DFT results

β-Si3N4, Ca-for-Si substitution, -2 charge state, 1 × 10²⁰ defects per cm³, excluding scattering by free carriers, isotropic average by r2SCAN + T-matrix and Boltzmann transport (remark: this method missed its lab check on dopants that give free carriers; the defect's scattering is probably a little low; this method makes the pure crystal's conductivity far too high) => increase in thermal resistivity at 300 K 13 m K/kW